Within LDA, C14H9I (space group Pnma) (at 6 GPa) is found to have an effective mass of electrons of 0.71 mₑ.
NaClF (space group I4/mmm) (+0.8% biaxial strain in the (110) plane) was studied in PBEsol+D3(BJ), where its effective mass of electrons equals 1.01 mₑ.
Within PBEsol, NaSbS$_2$ (space group C2/m, #12) (under biaxial strain of -1.5% in the (001) plane) (remark: doubtful: the gap is so narrow that the bands may be inverted) is found to have an effective mass of electrons of 0.08 mₑ.
Within TM, C$_2$H$_4$As$_4$ (space group Cc, #9) is found to have an effective mass of electrons of 0.74 mₑ.
Within PBEsol, NaMgSb (space group P4/nmm, #129) (under uniaxial strain of -1% in the [110] direction) is found to have an effective mass of electrons of 0.39 mₑ.
Within r2SCAN, InAsS$_2$ (space group C2/m, #12) is found to have an effective mass of electrons of 0.29 mₑ.
monoclinic Ga2S3 (space group Cc) (+3.6% biaxial strain in the (001) plane, other dimensions held) was studied in HSE06, where its effective mass of electrons equals 0.30 mₑ.
SrAl$_2$O$_4$ (space group Ama2, #40) was studied in PBEsol, where its effective mass of electrons equals 0.42 mₑ.
A two-dimensional (2D) nanosheet of ScAlCl$_6$ (under an in-plane biaxial strain of +3%) was studied in SCAN, where its effective mass of electrons equals 1.91 mₑ.
Within AM05, LaScAl2O6 (space group P4/mmm) (+0.75% shear strain between [100] and [001]) is found to have an effective mass of electrons of 0.71 mₑ.
LiZrIrSi (space group F$\bar{4}$3m, #216) was studied in HSEsol, where its effective mass of electrons equals 0.43 mₑ.
Within r2SCAN, SnO$_2$ (space group P6$_3$/mmc, #194) is found to have an effective mass of electrons of 0.28 mₑ. Measurements on SnO2 (P42/mnm) find an electron mass of 0.3 m_e (density-of-states).
CaMg5Se6 (space group C2/m) was studied in WC, where its effective mass of electrons equals 0.34 mₑ.
Within mBJ, 8H-SiC (-2.4% biaxial (11$\bar{2}$0) strain at constant perpendicular cell length) is found to have an effective mass of electrons of 0.41 mₑ. When unstrained SiC (phase not stated) is measured, the electron mass is 0.6 m_e (mean value).
Within SCAN+rVV10, half-Heusler TiPtGe (+3.6% shear, axes [001] and [110]) (remark: doubtful) is found to have an effective mass of electrons of 0.58 mₑ.
Within r2SCAN, Ge-III (+1% biaxial (001) strain at constant perpendicular cell length) is found to have an effective mass of electrons of 0.09 mₑ. Experiment gives unstrained Ge (Fd-3m) an electron mass of 0.082 m_e (light electrons (smaller of two masses)).